We ran r²SCAN+U on Cu$_2$NiMn$_3$(PO$_4$)$_6$ (P1) and found that its splitting between the top valence band and the next same-spin band is 0.16 eV.
We ran r²SCAN+rVV10 on PuH$_2$Cl (R-3m) and found that its splitting between the top valence band and the next same-spin band is 0.21 eV.